Task: estimate the PBEsol result for LaTcSi in P4/nmm, tetragonal.
Answer: formation energy -0.6 eV per atom

Q: What does r2SCAN give for LiYGe in Pnma, orthorhombic?
A: The density is 4.62 g/cm³, the cohesive energy is 3.83 eV/atom and the states at Fermi level is 0.112 per eV per atom.

Q: What does r2SCAN give for LiDyTi2O6 in Pmn21, orthorhombic (remark: 4f moments left out)?
A: The magnetic moment is 0.0 μB per atom.

Q: What does PBEsol give for SrZn2 in Imma?
A: The resistivity at 300 K of a square wire 8 nm wide is 59.4 μΩ cm.

Task: estimate the r2SCAN result for Sn2Sb12P7 in P-3, trigonal.
Answer: formation energy 0.2 eV per atom

Q: What does PBEsol give for K2Sn2O3 in Cm, monoclinic?
A: The formation energy is -1.5 eV per atom.

Q: What does r2SCAN give for SrCdGe2O6 in R3, rhombohedral?
A: The formation energy is -2.0 eV per atom.

Task: estimate the r2SCAN result for Li2Tm3PS4 in P3m1, trigonal.
Answer: formation energy -2.1 eV per atom

Q: What does r2SCAN give for SrAg2P2 in I4/mmm, tetragonal?
A: The volume is 20 Å³ per atom.

Q: What does r2SCAN+rVV10 give for B2 MgTl in Pm-3m, cubic?
A: The theoretical band gap is 0.0 eV.
Experiment gives MgTl (Pm-3m) a band gap of 0 eV (a metal, no gap).

Q: What does r2SCAN give for rhombohedral PbZrO3 in R3m?
A: The theoretical band gap is 3.6 eV.

Task: estimate the r2SCAN+rVV10 result for NaLaRhH6 in Pmmm, orthorhombic.
Answer: volume 11 Å³ per atom

Q: What does r2SCAN+rVV10 give for KHfSeS in P21/m, monoclinic?
A: The formation energy is -1.6 eV per atom.

Q: What does r2SCAN give for tetragonal BiOBr in P4/nmm, tetragonal?
A: The electron effective mass is 0.36 electron masses.

Q: What does DD-r2SCANH with spin-orbit coupling give for GaSeI in Pmn21, orthorhombic?
A: The excess of the least direct gap over the band gap by DD-r2SCANH is 0.00 eV.

Q: What does r2SCAN give for Cs2Ba2CeO5 in C2, monoclinic?
A: The density is 5.65 g/cm³ and the cohesive energy is 4.94 eV/atom.